formula  symmetry  functional  remark  total magnetic moment per atom [Bohr magnetons per atom]
Fe2AsSe3  C2/m  r2SCAN+rVV10  -  0.0
WK2S4  Pnma  HSEsol  -  0.0
ZnGeI4  Pm  r2SCAN+D4  -  0.0
ZrCu3LiSe4  P-43m  r2SCAN+rVV10  -  0.0
InNi2Ti2  P4/mbm  DFT-r2SCAN  -  0.0
Hf2AgCd  P4/nmm  DFT-r2SCAN  -  0.0
SbTe5SI3  P2_1/m  r2SCAN+D4  -  0.0
NaVI3  R3c  r2SCAN+U+rVV10  -  0.6
zirconium nitride fluoride  R-3m  DFT-r2SCAN  -  0.0
Cr4O8H3  Pm  r2SCAN+U  the magnetic order is undecided  0.7
Tl2SeCl6  Fm-3m  r2SCAN+rVV10  -  0.0
carbon dioxide  I-42d  DFT-HSE06  -  0.0
Na2FeIO6  P21/c  DFT-r2SCAN  -  0.0
Si9O20H4  I-4  r2SCAN+rVV10  -  0.0
Ga3Ru  P4_2/mnm  DFT-PBE  -  0.0
ZnRbPS4  I-4  r2SCAN+rVV10  -  0.0